Formula; Space group; System; Theory; Result
hexagonal ZnTe; P6_3mc, No. 186; [1-100], [11-20] shear strain component = +2.25%; PBEsol; "E(ε) − E(0) 1.031 meV per atom; shear stress 0.530 GPa"
LaAg; Cmcm; -; PBEsol; ΔEf -0.2 eV per atom
rhombohedral Ag1 Pd1 Sr2; R3m, No. 160; -; PET-MAD-S 1.6 (machine-learned potential); "VRH shear modulus G 13.35 GPa; isotropic Young's modulus in the Voigt–Reuss–Hill (VRH) scheme 35.21 GPa; elastic modulus C11 63.95 GPa; elastic modulus C12 41.27 GPa; elastic modulus C13 14.80 GPa; elastic modulus C33 41.09 GPa"
tetragonal Ba1 Cu2 Ge2 La1; P4mm, No. 99; -; r²SCAN; average volume per atom 24 Å³/atom